{"compound": "CrZrSi4C6", "space_group": "Pmm2", "system": "-1% uniaxial strain along [001]", "method": "r²SCAN", "V/N [Å³ per atom]": 11.4}